First-principles data

r2SCAN+SOC predicts that TaW4 in R-3m, no. 166 ((11-20) plane strained biaxially by +2%, remaining dimensions unchanged) has a density of states within about 0.2 eV of the Fermi level of 0.355 states/eV per atom, an energy relative to the unstrained cell of 25.78 meV/atom and a mean in-plane stress, positive in tension of 12.23 GPa.
HSE12+SOC gives TiNi2B2 in I4/mmm, no. 139 a density of states within about 0.2 eV of the Fermi level of 0.342 states/eV per atom.
HSE06 predicts that YPtAuAg in I-4m2 (-0.5% uniaxial strain along [001]) has a density of states within about 0.2 eV of the Fermi level of 0.344 states/eV per atom, a mean Fermi velocity of 6.358 10⁵ m/s, an energy relative to the unstrained cell of 0.213 meV/atom and a uniaxial stress, positive in tension of -0.628 GPa.
r2SCAN+D3(BJ) gives BaAlAgGe2 in I-4m2 (on the lattice of BaMgAgGe2) a density of states within about 0.2 eV of the Fermi level of 0.352 states/eV per atom.
AM05 predicts that ZrPdCuSn in F-43m, no. 216 has a density of states within about 0.2 eV of the Fermi level of 0.359 states/eV per atom and a mean Fermi velocity of 6.338 10⁵ m/s.
HSE12s gives SrSnC in P4/nmm (on the lattice of SrSnN) a density of states within about 0.2 eV of the Fermi level of 0.253 states/eV per atom.
PBEsol gives LaYNiCu in Amm2, no. 38 a density of states within about 0.2 eV of the Fermi level of 0.847 states/eV per atom, a shear modulus (Hill average) of 19.36 GPa, a Young's modulus (Hill average) of 52.84 GPa, a Drude plasma energy (mean over directions) of 3.618 eV, a resistivity times mean free path, ρλ (mean over directions) of 13.47 10⁻¹⁶ Ω m² and a Poisson's ratio (Hill average) of 0.365.
LDA gives Ni2In2Ge in P-3m1, no. 164 a density of states within about 0.2 eV of the Fermi level of 0.386 states/eV per atom.
PBEsol predicts that Sn3S5Se in P3m1, no. 156 (in the unit cell of V3S5Se) has a density of states within about 0.2 eV of the Fermi level of 0.367 states/eV per atom.
r2SCAN+SOC gives TaTi3Si2Ge2 in Pmmm a density of states within about 0.2 eV of the Fermi level of 0.546 states/eV per atom.
rev-vdW-DF2 predicts that Hf3TiGe2 in Fmm2, no. 42 has a density of states within about 0.2 eV of the Fermi level of 0.434 states/eV per atom.
LDA predicts that Nb2CoIr3 in R-3m, no. 166 has a density of states within about 0.2 eV of the Fermi level of 1.366 states/eV per atom and a largest spin moment on one atom of 0.000 μB.